Computed values

crystal & symmetry & method & calculated band gap [eV] \\
\hline
Zr2N & P42/mnm & r²SCAN & 0.00 \\
trigonal nickel hafnium selenide NiHfSe$_2$ & P3m1 & HSE & 0.53 \\